Simulation summary

* BaIn4O7 [Pmmn]: PBE0 onset of strong absorption (10 per μm) 4.094 eV, reflectance at 589 nm 9.382 %, refractive index at 589 nm 1.883, extinction coefficient at 589 nm 0.000, refractive index at 193 nm 2.004, extinction coefficient at 193 nm 0.435
* scheelite-type yttrium orthovanadate: rSCAN hole mass (harmonic mean over directions) 2.195 m_e